Simulation summary

NiAs-type TiSe [P6₃/mmc, no. 194], Ge_{Ti} defect, 1 of 18 replaced / DFT-PBEsol / substitution energy E_sub 3.37 eV
tetragonal Sr₂Pd₄PSb₃ [P4̄m2, no. 115], Bi_{Sb} defect (4-fold site), 1 of 12 replaced / PET-OMat-S (machine-learned potential) / substitution energy E_sub 0.67 eV
tetragonal Sr₂SnO₄ [P4₂/ncm, no. 138], Cd_{Sr} defect, 1 of 8 replaced / N12 / substitution energy E_sub 3.93 eV
tetragonal Hf₂PdCu₂ [P4/mbm, no. 127], Ni_{Pd} defect, 1 of 6 replaced / OFR2 (remark: doubtful: it includes the strain energy of another functional's geometry) / substitution energy E_sub 0.99 eV
orthorhombic Cu₃SbS₄ [Pmn2₁, no. 31], Ga_{Cu} defect (site 2 of 2), 1 of 12 replaced / DFT (r2SCAN) / substitution energy E_sub -0.63 eV
tetragonal Pt₃Se₄ [I4₁/amd, no. 141], Ni_{Pt} defect (6-fold site), 1 of 12 replaced / DFT (LDA) (remark: doubtful: it includes the strain energy of another functional's geometry) / substitution energy E_sub 0.00 eV
orthorhombic W₂Ti₃V₃Si₈ [Pmm2, no. 25], Mo_{W} defect (next to 6 Si, 2 Ti and 4 W), 1 of 4 replaced / OFR2 (remark: doubtful: it includes the strain energy of another functional's geometry) / substitution energy E_sub -0.36 eV
monoclinic Au₅Ag₂Zn₅ [C2/m, no. 12], Cd_{Au} defect (next to 4 Ag, 2 Au and 6 Zn), 1 of 15 replaced / DFT-PBEsol / substitution energy E_sub 0.40 eV
orthorhombic KNbO₃ [Amm2, no. 38], Ba_{K} defect, 1 of 6 replaced / BLYP (remark: doubtful: it includes the strain energy of another functional's geometry) / substitution energy E_sub -2.03 eV
triclinic PbSn₂ZnS₄ [P1, no. 1], Ga_{Zn} defect, 1 of 4 replaced / r2SCAN+rVV10 / substitution energy E_sub 0.86 eV
TiS [P63/mmc], Fe substituting for Ti, 1 in 18 / PET-OMat-S (machine-learned potential) / substitution energy E_sub 2.43 eV
defect chalcopyrite CdAl2Se4 [I-4], Ga substituting for Al (site 1 of 2), 1 in 10 / DFT (LDA) / substitution energy E_sub 0.76 eV
tetragonal NbSiSb [P4/nmm, no. 129], Bi_{Sb} defect, 1 of 8 replaced / optB88-vdW (remark: doubtful: it includes the strain energy of another functional's geometry) / substitution energy E_sub 0.69 eV
tetragonal Mn₃Al₄ [I4/mmm, no. 139], Re_{Mn} defect (8-fold site), 1 of 15 replaced / r2SCAN+rVV10 (remark: doubtful: it includes the strain energy of another functional's geometry) / substitution energy E_sub -0.72 eV
MgLaSc2Pd4 [R-3m], Ta substituting for Sc, 1 in 8 / hybrid DFT (HSE06) / substitution energy E_sub 2.00 eV
rhombohedral Na₂AgSbBr₆ [R3, no. 146], S_{Br} defect (site 1 of 2), 1 of 24 replaced / DFT (LDA) (remark: doubtful: it includes the strain energy of another functional's geometry) / substitution energy E_sub 1.78 eV
monoclinic TaW₄Mo [P2₁/m, no. 11], Ti_{Ta} defect, 1 of 4 replaced / rev-vdW-DF2 (remark: doubtful: it includes the strain energy of another functional's geometry) / substitution energy E_sub -0.10 eV
triclinic Cd₅Zn₂Se₃Te₄ [P1, no. 1], Li_{Cd} defect (site 5 of 5), 1 of 10 replaced / PET-OMat-S (machine-learned potential) / substitution energy E_sub -0.53 eV
monoclinic PtAg₂Cu₃ [Cm, no. 8], Pd_{Pt} defect, 1 of 9 replaced / DFT (r2SCAN) / substitution energy E_sub 0.13 eV
trigonal Mg₂Cd₂S₃Te [P3m1, no. 156], P_{Te} defect, 1 of 4 replaced / DFT (r2SCAN) / substitution energy E_sub 1.05 eV
tetragonal Ta₄CuGa [I422, no. 97], Ni_{Cu} defect, 1 of 4 replaced / hybrid DFT (HSE06) / substitution energy E_sub -0.66 eV
tetragonal CaRh₄P₃ [P4/mmm, no. 123], Fe_{Rh} defect, 1 of 16 replaced / AM05 (remark: doubtful: it includes the strain energy of another functional's geometry) / substitution energy E_sub 0.40 eV
stannite Cu₂HgSnSe₄, Si_{Cu} defect, 1 of 8 replaced / r2SCAN+SOC (remark: doubtful: it includes the strain energy of another functional's geometry) / substitution energy E_sub 2.30 eV
orthorhombic InAl₂BP₄ [Amm2, no. 38], Ge_{B} defect, 1 of 4 replaced / PET-MAD-S 1.6 (machine-learned potential) / substitution energy E_sub -1.05 eV